Calculated properties

MnP-type nickel monogermanide(010) surface, 5.2 Å film; DFT-LDA; vacuum work function 4.8 eV
GeAsSe, neutral As vacancy in a sheet, 24-atom cell; GGA-PBE (remark: doubtful); vacuum work function 4.7 eV
calcium monosilicide, slab model of the (001) surface, about 8 Å thick; GGA-PBEsol; vacuum work function 3.4 eV
LaAu (Pm-3m), (110) surface, 15.8 Å film; GGA-PBE; vacuum work function 2.1 eV
Pt₂Pd₃(100) surface (#12), 8.1 Å film; WC; vacuum work function 5.3 eV
FePdSi₂(001) surface (#4), 18.7 Å film; DFT-LDA (remark: doubtful); vacuum work function 4.8 eV
palladium monoselenide(112̄0) surface (#194), 5.7 Å film; GGA-PBEsol; vacuum work function 4.9 eV
Ga2InN3 (P-3m1), (10-10) surface, 8.0 Å film; r²SCAN; vacuum work function 4.7 eV